DFT results

Compound  Case  Method  Remark  Result
alpha-quartz silica  substitutional Se impurity at the O site, charge +1, spin 1/2, about C1 symmetry, nucleus: O with 2 Si at 1.62 Å, 2.88 Å from the atom with the most spin  r2SCAN on HSE06 geometries  -  ¹⁷O quadrupolar coupling constant CQ -5.09 MHz; spin-up minus spin-down electron count in the atom's Voronoi cell 0.031 electrons
reactant complex (RC) of the silylation NiCl2(g) + Si2H6(g) → Ni(SiH3)Cl(g) + SiH3Cl(g)  total spin 1  ωB97M-V//ωB97X-D3(BJ)  not checked against measurements  enthalpy relative to the separated reactants at 298 K -35.8 kJ/mol
Σ3 [1-10] (441)/(225) asymmetrical tilt grain boundary in diamond-structure silicon  -  DFT-PBEsol  not checked against measurements  work of separation into two free surfaces 2.87 J/m²
bare Mo(110) slab  reaction MoO2Cl2 → MoOCl2* + O* at a full inhibitor layer of butanal (bound by butanal → C4H7O* + ½ H2; 5.9 per nm²), less one molecule per cell,, 10 Pa gas pressure, 1.54 nm² cell  transition-state theory on optB88-vdW//r2SCAN+rVV10  not checked against measurements; a higher saddle may lie on the way; the inhibitors move aside, over an unknown barrier; with estimated vibrations  decadic logarithm of the reverse reaction rate constant, k in s⁻¹, at 400 °C 6.5; base-10 logarithm of the reactive sticking coefficient, 400 °C 0.0
gaseous MoO2Cl2  -  PBE0-D3(BJ)  -  Mo-Cl coordination bond length, from central Mo to ligand Cl 2.246 angstrom; Mo-O coordination bond length, from central Mo to ligand O 1.66 angstrom; IAO charge on the central Mo 1.57 e; Q_Bader(Mo), central atom 2.49 e
one K atom on free-standing monolayer 1H-WSe2 with one Se vacancy in the upper face  -  RPBE on r2SCAN+rVV10 geometries  the same calculation in r2SCAN+rVV10 missed its lab check  binding energy at the most stable site, relative to the free atom (positive = bound) 1.66 eV; ΔETS for atom permeation, referenced to the gas-phase atom 7.01 eV; most favourable site energy, adatom on the perfect sheet taken as zero -1.20 eV; energy change from an adatom on the pristine sheet to the transition state for crossing the sheet 7.47 eV
an isolated pair of neutral Be and Hf atoms  lowest electronic state found, relative to the separate atoms  scalar-relativistic CCSD(T)  not checked against measurements  pair potential V(r) at r = 0.45 Å 632.3 eV; pair potential V(r) at r = 0.5 Å 460.7 eV; pair potential V(r) at r = 0.6 Å 260.2 eV
the reaction SiHF2* → SiF2* + H* on Si-terminated tetragonal MoSi2(112)  -  optB88-vdW//rev-vdW-DF2  the same calculation in rev-vdW-DF2 missed its lab check; no saddle, as the path falls straight to the products  Ea along the proposed path (from the adsorbed reactant) 0.45 eV
adsorbed AlH2(CH3) on Al/Ni-terminated NiAl(110)  -  optB88-vdW//rev-vdW-DF2  the same calculation in rev-vdW-DF2 missed its lab check  adsorbate binding energy (negative = attractive) -2.07 eV; formation energy relative to Al(s), CH4(g) and H2(g) -0.66 eV
oxygen-vacancy–nitrogen complex near the interface of an amorphous Al2O3 film on amorphous InGa3Zn2O8  0.4 Å deep in a-Al2O3, measured from interface 2  hybrid DFT (HSE06)  one site in one model; includes a wider rearrangement of the stack; a lower structure may be missing; an unsure charge correction; not checked against measurements  E_reaction (passivation, N2 reservoir) at EF = E_midgap of amorphous InGa3Zn2O8, negative for exothermic 0.64 eV; passivation energy relative to NH3 less 3/2 H2, EF at midgap of amorphous InGa3Zn2O8 (negative if exothermic) 1.75 eV
InP(110) (initially clean) + 4.1 HCl(ads) per nm²  cell area 1.47 nm²  r2SCAN+rVV10  -  pre-modification mean Bader charge of surface P that becomes bonded to 1 added H -0.83 e; mean atoms-in-molecules (AIM) Bader charge after the modification for surface P having 1 added H in its coordination shell -0.13 e; mean P–In back-bond length before modification, for back bonds that stay intact, surface P bonded to 1 of the added H 2.528 angstrom; mean d(P–In) of intact back bonds, post-modification, surface P with 1 added H 2.547 angstrom
the reaction Ti(CH3CH(CH2)CH3)Cl3* → TiCl3* + CH3CH(CH2)CH3* on Al-terminated Al3Ti(110)  -  harmonic transition-state theory on optB88-vdW//rev-vdW-DF2  the same calculation in rev-vdW-DF2 missed its lab check on barriers  log10 of the forward rate constant in s⁻¹ at 200 °C 7.9; log10 of the forward rate constant in s⁻¹ at 300 °C 8.9; log10 of the forward rate constant in s⁻¹ at 400 °C 9.7; lg(k_rev/s⁻¹) at 300 °C, site-normalised, unit coverages 9.7